| Formula | System | Theory | Remark | Electron-impact total ionization cross section (TICS) at 70 eV [Å²] | Electron-impact total ionization cross section (TICS) at 100 eV [Å²] | Electron-impact total ionization cross section (TICS) at 200 eV [Å²] | Electron-impact total ionization cross section (TICS) at 500 eV [Å²] | Electron-impact total ionization cross section (TICS) at 1000 eV [Å²] |
|---|---|---|---|---|---|---|---|---|
| gaseous Ir(OMe) | name: methoxoiridium | binary-encounter-Bethe (BEB) theory on Hartree-Fock orbitals with an ωB97M-V threshold | not checked against measurements; its ionization threshold is unsure; Hartree-Fock's electronic state may differ from DFT's | 10.9 | 10.7 | 8.66 | 5.21 | 3.19 |
| gaseous Pt(CO)3(NH3) | name: amminetricarbonylplatinum | binary-encounter-Bethe (BEB) theory on Hartree-Fock orbitals with an ωB97M-V threshold | not checked against measurements; Hartree-Fock's electronic state may differ from DFT's | 16.9 | 17.0 | 14.3 | 8.79 | 5.44 |
| gaseous ZnMe2(NMe3) | name: dimethyl(trimethylamine)zinc | binary-encounter-Bethe (BEB) theory on Hartree-Fock orbitals with an ωB97M-V threshold | not checked against measurements | 19.2 | 18.9 | 15.4 | 9.35 | 5.79 |
| gaseous AlMe2(vinyl) | name: dimethyl(vinyl)aluminium | binary-encounter-Bethe (BEB) theory on Hartree-Fock orbitals with an ωB97M-V threshold | not checked against measurements | 14.0 | 13.4 | 10.3 | 5.91 | 3.55 |
| gaseous AlF2 | name: aluminium difluoride | binary-encounter-Bethe (BEB) theory on Hartree-Fock orbitals with an ωB97M-V threshold | not checked against measurements | 4.22 | 4.35 | 3.80 | 2.44 | 1.53 |
| gaseous PdBr2 | name: palladium dibromide | binary-encounter-Bethe (BEB) theory on Hartree-Fock orbitals with an ωB97M-V threshold | not checked against measurements; Hartree-Fock's electronic state may differ from DFT's | 12.8 | 12.3 | 9.66 | 5.68 | 3.44 |
| gaseous Sn(SH)3 | name: tris(sulfanyl)tin | binary-encounter-Bethe (BEB) theory on Hartree-Fock orbitals with an ωB97M-V threshold | not checked against measurements | 15.6 | 14.5 | 10.6 | 5.88 | 3.48 |
| gaseous GeClI2 | name: chlorodiiodogermyl radical | binary-encounter-Bethe (BEB) theory on Hartree-Fock orbitals with an ωB97M-V threshold | not checked against measurements | 16.1 | 14.8 | 10.8 | 5.96 | 3.52 |
| gaseous AlH2(SiH3) | name: dihydrido(silyl)aluminium | binary-encounter-Bethe (BEB) theory on Hartree-Fock orbitals with an ωB97M-V threshold | not checked against measurements | 8.62 | 7.85 | 5.66 | 3.08 | 1.81 |
| gaseous Ta(SiMe3)F4 | name: tetrafluoro(trimethylsilyl)tantalum | binary-encounter-Bethe (BEB) theory on Hartree-Fock orbitals with an ωB97M-V threshold | not checked against measurements; Hartree-Fock's electronic state may differ from DFT's | 17.7 | 18.0 | 15.2 | 9.41 | 5.84 |
| gaseous RuMe(CO)2 | name: dicarbonyl(methyl)ruthenium | binary-encounter-Bethe (BEB) theory on Hartree-Fock orbitals with an ωB97M-V threshold | not checked against measurements; Hartree-Fock's electronic state may differ from DFT's | 13.3 | 13.4 | 11.1 | 6.81 | 4.20 |
| gaseous Ta(NtBu)(NH2)3 | name: triamido(tert-butylimido)tantalum | binary-encounter-Bethe (BEB) theory on Hartree-Fock orbitals with an ωB97M-V threshold | not checked against measurements; Hartree-Fock's electronic state may differ from DFT's | 25.3 | 24.7 | 19.8 | 11.7 | 7.08 |